Compound	Space group	Case	Theory	Result
HfZrO4	Pmmn	(100) surface, 5.4 Å film	PBE	electron affinity 2.2 eV
VSi (010) surface	Amm2, no. 38	10.5 Å film	PBE	work function 4.1 eV
WMoSe2Te2	Pmn21	-	PET-MAD-S 1.6+D3(BJ) (machine-learned potential)	volume 23 Å³ per atom
BiSbSeTe$_2$	Pm, no. 6	atomically thin sheet, 2 layers	PBE+D3(BJ)	cleavage energy 0.5 J/m²